Ga-Zn-O in the amorphous phase (Ga:Zn at. ratio 1:1), Ga atom (bonded to 4 O at 1.80 to 1.86 Å), non-defective cell, melt-quench realization 5 | HSE06 on r2SCAN geometries (remark: such values missed their lab check; a learned potential made the glass) | C_Q(⁷¹Ga) -10.2 MHz